{"formula": "SnCdSe2", "sg": "No. 123", "xc": "DFT-PBEsol", "formation enthalpy [eV/atom]": -0.45}